Simulation summary

r²SCAN run on La2ZnO4 (Cmce) finished: smallest commensurate supercell area on Si(111) with at most 2% strain = 193 Å², ε_misfit on Si(111) (best simple lattice match) = 14.5 %
r²SCAN run on Hf3SnO8 (P1) finished: smallest commensurate supercell area on Si(111) with at most 2% strain = 141 Å², ε_misfit on Si(111) (best simple lattice match) = 24.4 %
r²SCAN run on La2Ti2SiO9 (C2/m) finished: smallest commensurate supercell area on Si(111) with at most 2% strain = 128 Å², ε_misfit on Si(111) (best simple lattice match) = 16.1 %